Within RPA@r2SCAN, ScAlO3 [R-3c] is found to have a ΔEf of -3.51 eV atom⁻¹. CsKIn2O2 [Cm] (+2.4% [001]/[010] shear strain) was studied in r2SCAN (remark: without LO-TO splitting), where its top zone-centre optical mode equals 399 cm-1.